Simulation summary

When a C atom (bonded to 3 H and Al; C-Al 1.99 Å) of intact adsorbed AlMe3 on bare monoclinic HfO2(-111) (coverage 0.76 per nm²) is calculated with HSE06 ΔSCF on r²SCAN+rVV10 geometries (remark: not checked against measurements), the C 1s binding energy shift relative to C bonded to 3 H and Al in gas-phase trimethylaluminum is -1.17 eV. When a C atom (in C12H29N3Ta; bonded to 3 H and C; one of 7 alike) of the adsorbed product of the step O-H* + Ta(NtBu)(NEt2)3 → O-Ta(NtBu)(NEt2)2* + HNEt2 on hydroxylated (001) face of monoclinic-phase ZrO$_{2}$ bearing 7.5 bridging OH groups per square nanometer (coverage 0.93 per nm²) is calculated with HSE06 ΔSCF on r²SCAN+rVV10 geometries (remark: not checked against measurements; the product may have lower forms), the core-level C 1s binding-energy shift (relative to C bonded to 3 H and C in gaseous Ta(NtBu)(NEt2)3, C-C 1.53 Å) is -0.28 eV.